{"formula": "Rh2SnS3", "sg": "P-3m1", "xc": "DFT-r2SCAN", "volume [A^3/atom]": 18}
{"formula": "Sr2YbOsO6", "sg": "P21/c", "xc": "DFT-HSE06", "calculated E_g (direct) [eV]": 2.37}
{"formula": "Se2S", "sg": "P1", "xc": "DFT-r2SCAN", "r2SCAN gap without SOC [eV]": 1.75}
{"formula": "orthorhombic Ca₆Mg₅Al", "sg": "Immm", "xc": "DFT-r2SCAN", "number of electrons in occupied 3p states per Al atom": 3.6, "mean energy of the filled aluminum 3p states measured from the Fermi level [eV]": -1.17}
{"formula": "hexagonal Na₈GeO₆", "sg": "P6₃cm", "xc": "DFT-r2SCAN", "distance to the convex hull [meV/atom]": 26, "cohesive energy E_c [eV/atom]": 3.61, "calculated density [g/cc]": 2.76}
{"formula": "rhombohedral Mn₃CrO₈", "sg": "R-3m", "xc": "r2SCAN+U+rVV10 shifted to the HSE06 gap", "ordinary index n_o at 589 nm (E ⊥ c)": 3.00, "refractive index along the c axis at 589 nm": 2.33}
{"formula": "orthorhombic Ni₆B₂As", "sg": "Immm", "xc": "DFT-r2SCAN", "R at λ = 450 nm [%]": 48, "R at λ = 550 nm [%]": 55, "R at λ = 633 nm [%]": 57, "R at λ = 650 nm [%]": 57}
{"formula": "K3AgPu2S6", "sg": "C2/m", "xc": "r2SCAN+rVV10", "N_v at room temperature [cm^-3]": 3.1e+20, "spacing between the uppermost valence band and the next one of like spin [eV]": 0.04, "ΔE to VB top of opposite spin [eV]": 0.33}
{"formula": "tetragonal LuNpO₄", "sg": "P4/mmm", "xc": "DFT-r2SCAN", "net magnetization [Bohr magnetons per atom]": 0.3}
{"formula": "monoclinic La₂PdAu₂", "sg": "C2/m", "xc": "DFT-r2SCAN", "shortest Pd–Au bond length [Å]": 2.74, "shortest La–Pd bond length [Å]": 3.02}
{"formula": "monoclinic ZrPd₂Au₂", "sg": "C2/m", "xc": "DFT-r2SCAN", "density of electronic states at ε_F [per eV per atom]": 0.43}
{"formula": "orthorhombic Sc₃AlC₄", "sg": "Immm", "xc": "DFT-r2SCAN", "remark": "metallic, and in good metals electrons carry most of the heat", "K/G": 1.27, "longitudinal elastic wave velocity (v_l) [km s⁻¹]": 9.69, "sound velocity v_T (shear mode) [km s⁻¹]": 6.01, "average elastic wave velocity v_m [km s⁻¹]": 6.63, "Debye temperature θ_D [K]": 873, "lower limit of lattice thermal conductivity [W/(m K)]": 2.4}
{"formula": "monoclinic Na₃YSc₂Se₆", "sg": "C2/m", "xc": "DFT-r2SCAN", "number of electrons in occupied 4d states per Y atom": 1.8, "number of electrons in occupied 3d states per Sc atom": 1.6, "number of electrons in occupied 4p states per Se atom": 4.9, "VBM-referenced center of mass of the occupied Se 4p partial DOS [eV]": -1.92}
{"formula": "triclinic Sc₂Te₂S₂O₁₃", "sg": "P-1", "xc": "DFT-r2SCAN", "effective mass of electrons at an angle of 3° to the crystallographic c axis [m₀]": 0.61, "m_e* at 9° from the (100) plane normal [m₀]": 2.4, "m_e* at 9° from b [m₀]": 12}
{"formula": "monoclinic La₆RuIr₂", "sg": "P2₁/c", "case": "recoil-free γ-ray resonance absorption by iridium-193", "xc": "DFT-r2SCAN", "Ir isomer shift δ (vs. Ir metal) [mm/s]": 3.02}
{"formula": "orthorhombic NbIrZn₂", "sg": "Pmmn", "xc": "DFT-r2SCAN", "real part of the dielectric constant at a wavelength of 633 nm": 6.6, "imaginary dielectric function ε_2(633 nm)": 27}